Calculated properties

Task: estimate the transition-state theory on r2SCAN+rVV10 (no better than guessing on published processes) result for the initial uptake of Mo(C6H6)2 after the inhibitor aniline (100 Pa; a full layer wherever it stays) on bare TiN(100) versus amorphous Al2O3 with 7.2 OH per nm² (precursor at 10 Pa) (remark: this method missed its lab check on sticking probabilities; first steps on ideal surfaces, not a film's selectivity; one patch of a glass that a learned potential made; the slab has a lower form; this approach missed its lab check on selectivity; uptake on TiN(100) is rough).
Answer: log10(rate on TiN(100) / rate on Al$_{2}$O$_{3}$) at 150 °C -31.5